Computed values

Compound & Space group & System & Method & Remark & Result \\
\hline
gas-phase reaction Co(iPr-amd)3 → Co(iPr-amd)2 + iPr-amd & - & iPr-amd: N,N'-diisopropylacetamidinato & a collision-limit estimate on r2SCAN-D4//PBE0-D3(BJ) & not checked against measurements; the functionals disagree widely & log10 of an upper bound on the high-pressure rate constant in s⁻¹ (200 °C) 4.5; log10 of an upper bound on the high-pressure rate constant in s⁻¹ (300 °C) 7.9; log10 of an upper bound on the high-pressure rate constant in s⁻¹ (400 °C) 10.3 \\
gaseous MoCl3(NCMe)⁺ & - & triplet, cation of: (acetonitrile)trichloromolybdenum & ωB97M-V//ωB97X-D3(BJ) & the singlet is spin-contaminated, so the true gap is probably about twice this & electronic energy of the singlet relative to the triplet 0.33 eV \\
gas-phase electron-impact dissociative ionization e + TiFCl₂ → TiFCl⁺ + Cl + 2e & - & - & r2SCAN-D4//ωB97X-D3(BJ) & not checked against measurements; an electronic state is unsure & thermochemical threshold energy at 0 K 12.72 eV \\
gas-phase reaction AlH2I → AlHI + H & - & - & a collision-limit estimate on ωB97M(2)//PBE0-D3(BJ) & not checked against measurements & log10 of an upper bound on the high-pressure rate constant in s⁻¹ (200 °C) -21.4; log10 of an upper bound on the high-pressure rate constant in s⁻¹ (300 °C) -14.7; log10 of an upper bound on the high-pressure rate constant in s⁻¹ (400 °C) -10.0 \\
gas-phase dissociative ionization e⁻ + n-C5H12 → CH3CH2CHCH2CH3 + H⁺ + 2 e⁻ & - & parent molecule: pentane & B2GP-PLYP-D3(BJ)//ωB97X-D3(BJ) & this method's mean absolute error is over its lab check's limit & thermochemical threshold energy at 0 K 17.66 eV \\
amorphous In-Ga-Zn oxide (In:Ga:Zn = 4:1:1) & - & O atom (bonded to 3 In and 1 Ga; 3.75 Å from the defect) at an O vacancy holding one H (charge +1; as H on metal; the missing O was bonded to 3 In and 1 Zn; nearest metals In at 2.0 Å, In at 2.2 Å, Zn at 2.3 Å, In at 2.4 Å and Zn at 3.2 Å) & r²SCAN & not checked against measurements; a learned potential made the glass; without the cell's charged background, about 0.2 eV higher per unit of positive charge; with the core hole its sign may differ & initial-state O 1s binding-energy shift (relative to its element's mean in the defect-free film) 0.57 eV; initial-state O 1s binding-energy shift (relative to the same atom without the defect) -0.03 eV \\
the gas-phase dissociation W(vinyl)F5 → W(vinyl)F4 + F & - & - & r2SCAN-D4//ωB97X-D3(BJ) & not checked against measurements & bond dissociation energy at 0 K 4.52 eV \\
hydrogen-terminated (100) surface of Si₀.₅Ge₀.₅ in the 2×1 reconstruction, each dimer atom singly capped, following adsorption of 19.6 oxygen atoms per square nanometer & - & surface unit cell of 1.23 nm² & r2SCAN+rVV10 & a rebuilt layer, which a real surface needn't reach; one random arrangement of the alloy & number of broken back bonds in the cell 26 \\
InGaZnO₄ quenched into the amorphous state at 270 K ps⁻¹ & - & 12 non-hydroxyl O atoms (those within 4 Å of the defect) at interstitial H (charge +1; as a hydroxyl; nearest metals In at 2.7 Å, Zn at 2.8 Å, In at 2.8 Å, In at 3.1 Å and In at 3.1 Å) & r²SCAN & not checked against measurements; a learned potential made the glass; includes a lasting rearrangement of the glass; without the cell's charged background, about 0.2 eV higher per unit of positive charge & mean initial-state O 1s binding-energy shift (relative to the same atoms without the defect) 0.05 eV \\
Cl-adsorbed Pt(110) (θ = 18.4 Cl/nm², initially adsorbate-free surface) & - & removal of one surface atom as PtCl2(g), surface unit cell of 0.87 nm² & RPBE//r2SCAN+rVV10 & not checked against measurements; a rebuilt layer, which a real surface needn't reach; an upper bound & removal energy (at the easiest site found, with any ligands taken from the surface) 2.09 eV \\
gallium zinc oxide (amorphous, 1 Ga per 1 Zn) & - & O atom (neighbours Ga at 1.84 Å (which has 4 O), Zn at 1.98 Å (4 O), Zn at 2.04 Å (4 O), Zn at 2.21 Å (4 O)), sample 1, generated by quenching, no defect introduced & r²SCAN & not checked against measurements; a learned potential made the glass & initial-state O 1s binding-energy shift (relative to its element's mean in the defect-free film) 0.20 eV \\
gas-phase reaction e + Ge(SH)₂ → SH⁺ + Ge(SH) + 2e & - & - & PBE0-D3(BJ)//ωB97X-D3(BJ) & not checked against measurements & thermochemical threshold energy at 0 K 13.63 eV \\
AlN(10-10), with one NH2 on each top Al and one H on each top N, after adsorbing 8.6 HCl per nm² & - & 0.93 nm² cell & r2SCAN+rVV10 & - & highest occupied level of the slab's upper half (relative to vacuum) -6.50 eV; lowest unoccupied level of the slab's upper half (relative to vacuum) -2.41 eV \\
F at the (11-21)[1-100] symmetric tilt grain boundary in hcp Ru & - & substituting for Ru, 1.19 solute atoms per nm² & PBEsol + Landauer transport & the same calculation in r2SCAN missed its lab check on pure metals' clean boundaries & specific resistance added to the clean boundary's 0.124 fΩ m²; specific resistance 0.522 fΩ m²; mean electron reflection probability 44.9 %; Landauer conductance per area 0.8597 ×10¹⁵ S/m² \\
Cu & Fm3̄m & carbon at an interstitial site (Cᵢ) & r²SCAN & - & relaxation volume (216-site supercell) 9.6 Å³; distance from the defect atom to the nearest Cu atom 1.91 Å; Bader charge of the C defect atom -1.01 e \\
Si dangling bond (backed by two O and one Ge) near the interface of SiO2 on Ge(001) & - & 1.1 Å into the amorphous SiO2 from interface 2, total charge 0, reaction: Si• + H2O → Si-OH + H & HSE06 & one path at one site in one model; the bonds that change differ from those named; the released atom ends up bonded, not free; an end point may not be fully relaxed; more than one step, with one saddle converged; the path dips below its end; not checked against measurements & reverse barrier 0.91 eV \\
H-covered Ge(111) with one H adsorbed on each first-layer Ge atom & - & recoil ejection of GeH from the surface, COM kick to GeH along the outward normal, E_recoil = 7.214 eV, 3 Ge-Ge bonds to slab, group's Ge at depth 1.55 Å from topmost atom, A_cell = 1.25 nm², T = 0 K, one run & r2SCAN molecular dynamics & - & kinetic energy of the GeH along the normal (at 13.56 fs) 6.23 eV; kinetic energy of the GeH along the normal (at 26.65 fs) 4.36 eV; kinetic energy of the GeH along the normal (at 42.05 fs) 2.56 eV; kinetic energy of the GeH along the normal (at 63.59 fs) 1.56 eV; kinetic energy of the GeH along the normal (at 92.33 fs) 0.84 eV; kinetic energy of the GeH along the normal (at 129.98 fs) 0.69 eV \\
Si₃₆O₇₅H₆ model of amorphous SiO₂ with a 1:6 OH-to-Si ratio & - & one Ar atom, at the minimum-energy site of one simulation cell, centre 3.49 Å from the closest atom of the guest-free glass, closest contact Ar···O = 3.49 Å & r2SCAN+rVV10 & not checked against measurements; the glass is a bond-switching model & solution energy (from the free gas, negative if bound) -0.26 eV; zero-point correction to the solution energy 0.00 eV \\
amorphous Al2O3 with 7.2 F per nm² & - & ligand transfer F* + Sn(acac)2 → acac* + SnF(acac), which hands acac to a top Al atom (originally bonded to 2 O and 2 F), 1.11 nm² cell & r2SCAN+rVV10 & not checked against measurements; one patch of a glass that a learned potential made; the surface is metastable, as it has a lower form & adsorption energy before reaction (negative if bound) -2.15 eV; reaction energy (from the separated reactants to the separated products) -0.75 eV; reaction energy (from the separated reactants to the adsorbed products, before desorption) -2.34 eV; desorption energy of the gaseous product 1.59 eV; reaction energy (from the separated reactants to the separated products, in the surface's lowest form found) -0.94 eV \\
gaseous NFCl2 & - & name: dichlorofluoroamine & B2GP-PLYP-D3(BJ)//ωB97X-D3(BJ) & not checked against measurements & adiabatic ionization energy 10.25 eV; vertical electron affinity 0.49 eV; adiabatic electron affinity (the anion is in loosely held pieces) 2.32 eV \\
gaseous SiCl4(NHMe2) & - & name: tetrachloro(dimethylamine)silicon & ωB97M-V without VV10//ωB97X-D3(BJ) & not checked against measurements & mean static electronic polarizability 16.9 Å³ \\
amorphous In-Zn oxide (In:Zn = 1:1) & - & O atom (neighbours Zn at 1.87 Å (which has 4 O), Zn at 2.00 Å (4 O), In at 2.23 Å (5 O), In at 2.40 Å (6 O)), defect-free, quenched sample 1, 1 eV broadening, energy scale calibrated to ZnO's measured peak & r2SCAN with a full core hole & such values missed their lab check; a learned potential made the glass & peak energy of the O K-edge absorption (5th of 5 peaks) 544.0 eV \\
AlH2(acac) adsorbed on Mo(110) & - & acac: acetylacetonate & rev-vdW-DF2 & this method missed its lab check; some starts fell apart, so it may be short-lived & adsorption energy (negative if bound) -3.52 eV; formation energy (against Al(s), CH4(g), H2O(g) and H2(g)) 0.71 eV \\
SiH₃ adsorbate on Rh(211) & - & - & RPBE//rev-vdW-DF2 & the same calculation in rev-vdW-DF2 missed its lab check; a bond is so stretched that an adsorbate may be little more than its pieces; some starts fell apart, so it may be short-lived & formation energy (against SiH4(g) and H2(g)) -1.90 eV \\
non-crystalline SiO₂ with 4.1 surface OH groups per square nanometer & - & tricarbonyl(trimethylenemethane)ruthenium adsorbed on a full inhibitor layer of benzotriazole (bound by benzotriazole + OH* → C6H4N3* + H2O; 2.1 per nm²), less one molecule per cell,, 1.45 nm² surface unit cell & transition-state theory on optB88-vdW//r2SCAN+rVV10 & not checked against measurements; one patch of a glass that a learned potential made; the reference layer relaxed to a lower form; the slab has a lower form; with estimated vibrations & Arrhenius activation energy of molecular desorption (250 °C) 0.83 eV; log10 of the rate constant of molecular desorption in s⁻¹ (150 °C) 7.6; log10 of the rate constant of molecular desorption in s⁻¹ (250 °C) 9.5; log10 of the rate constant of molecular desorption in s⁻¹ (350 °C) 10.8 \\
Si(100) 2×1 with both atoms of every dimer bearing one Cl & - & etch step (*Si)SiCl3 → *SiCl + SiCl2(g) (SiCl2 leaving; once the site has reacted with 2 Cl2), surface unit cell of 1.18 nm² & ωB97M-V//r2SCAN+rVV10 & not checked against measurements; includes the strain of a crowded layer & reaction energy (to the adsorbed products, before desorption) 0.57 eV \\
the gas-phase reaction AlCl2(SMe) → AlCl2 + SMe & - & - & ωB97M(2)//PBE0-D3(BJ) & not checked against measurements & bond dissociation enthalpy at 298 K 366.9 kJ/mol \\
N_Si defect in a free-standing MoSi₂N₄ monolayer & - & - & HSE06 & - & highest stable charge 0.00 e; lowest stable charge -1 e \\
polar orthorhombic (Pca21) Hf₀.₅Zr₀.₅O₂ with Ce on 6.25% of the cation sites & - & (111) film, in-plane biaxial strain 0%, a single quasi-random Hf₁₅Zr₁₅Ce₂O₆₄ configuration & r2SCAN+rVV10 & - & mean Born effective charge of Ce 5.50 e; mean Born effective charge of Hf 5.28 e; mean Born effective charge of Zr 5.36 e; mean Born effective charge of O -2.67 e \\
Zr₂Al₂O₇ with an amorphous structure & - & reaction Al-O + NH3 → Al-NH2 + H-O of one molecule with one Al-O bond, scission of one typical 1.78 Å bond, first shell of attacked Al: 5 O, of departing O: 2 Al + 1 Zr, O-centered angles involving this bond 95° and 136° & PBE0-D3(BJ) on r2SCAN+rVV10 geometries & not checked against measurements; a learned potential made the glass; other bonds change too; the search is unsure in glasses with a metal; includes a lasting rearrangement of the glass & energy of the molecule beside the bond before it reacts (relative to the free gas and the empty glass) 1.27 eV \\
O vacancy close to the Al₀.₂₅Ga₀.₇₅N(0001)/Al₂O₃ interface & - & 0.8 Å into amorphous Al₂O₃ from interface 1, Ga face (0001) of Al₀.₂₅Ga₀.₇₅N against Al₂O₃, site bonded to 2 Al + 1 Ga & r²SCAN & one site in one model; shallow levels aren't counted; a nearby site is lower; a lower state of another sort isn't counted; a lower structure may be missing & stable charge with the Fermi level at the VBM of Al0.25Ga0.75N 2 e; stable charge with the Fermi level at the CBM of Al0.25Ga0.75N 0.00 e \\
a-InGaZnO (In:Ga:Zn = 4:2:3) & - & In atom (neighbours O at 2.10, 2.11, 2.13, 2.15 and 2.26 Å; nearest metal Ga at 3.10 Å; 2.26 Å from the defect) at an O vacancy (charge +2; the missing O was bonded to 4 In; nearest metals In at 2.3 Å, In at 2.3 Å, In at 2.6 Å, In at 2.6 Å and In at 3.3 Å) & HSE06 on r2SCAN geometries & such values missed their lab check, which had only other elements; a learned potential made the glass & quadrupole coupling C_Q of ¹¹⁵In -248 MHz; field-gradient asymmetry η 0.23 \\